[r2SCAN meta-GGA] tetragonal TiTaMnRh [#99]: interband ε2 (3 eV) = 25, interband ε2 (5 eV) = 18
[r2SCAN meta-GGA] Ti3NbPd [C2/m]: reflectance (450 nm) = 51 %, reflectance (550 nm) = 54 %, reflectance (633 nm) = 59 %, reflectance (650 nm) = 59 %
[r2SCAN shifted to the HSE06 gap] trigonal Rb₂SeF₆ [#164]: refractive index at long wavelengths = 1.63, electronic permittivity = 2.66, refractive index at 589 nm = 1.66, birefringence at long wavelengths = 0.021, birefringence at 589 nm = 0.020, Abbe number = 35
[r2SCAN meta-GGA] tetragonal MgCo₂Al [#123]: field gradient Vzz (Mg) = -0.10 ×10²¹ V/m², field gradient's asymmetry (Mg) = 0.00, quadrupole coupling size (Mg) = 0.458 MHz, highest NQR line (Mg) = 0.137 MHz, field gradient Vzz (Co) = -2.37 ×10²¹ V/m², field gradient's asymmetry (Co) = 0.00
[r2SCAN meta-GGA] orthorhombic HfRh [#71]: unscreened plasma energy of free electrons = 3.74 eV, least unscreened plasma energy over polarisations = 2.59 eV, lowest plasmon = 12.92 eV, sunlight absorbed by an opaque piece = 46 %, daylight through a 10 nm film = 24 %, width of hyperbolic range = 0.00 eV
[r2SCAN+U+rVV10] monoclinic C₁₀H₁₄MnO₁₂ [#15]: site moments (Mn) = 4.27 μB
[r2SCAN meta-GGA] orthorhombic Nb₄Rh₃Ir [#47]: nearest neighbours (Nb–Ir) = 2.78 Å, nearest neighbours (Nb–Rh) = 2.78 Å
[r2SCAN+U+rVV10 shifted to the HSE06 gap] orthorhombic FeAlO₂Cl₂ [#25]: refractive index at long wavelengths = 1.94, electronic permittivity = 3.78, refractive index at 589 nm = 2.02, birefringence at long wavelengths = 0.096, birefringence at 589 nm = 0.096, Abbe number = 16
[r2SCAN meta-GGA] orthorhombic Ca₂Pd₂Bi [#71]: unscreened plasma energy of free electrons = 3.76 eV, least unscreened plasma energy over polarisations = 0.65 eV, lowest plasmon = 10.88 eV, sunlight absorbed by an opaque piece = 48 %, daylight through a 10 nm film = 27 %, width of hyperbolic range = 1.03 eV
[r2SCAN meta-GGA] orthorhombic NbCrB₃ [#63]: volume = 9.1 Å³/atom
[r2SCAN meta-GGA] orthorhombic PrDyS₃ [#62]: electron effective mass = 0.40 m_e
[r2SCAN meta-GGA] MnGa [I41/amd]: quadrupole coupling size (Ga) = 28.3 MHz, highest NQR line (Ga) = 14.1 MHz